{"formula": "TaNb₅C₆", "sg": "P-6", "xc": "DFT-LDA", "remark": "doubtful: it includes the strain energy of another functional's geometry", "energy of mixing from TaC and NbC in the P-62m structure [meV/atom]": -7.445}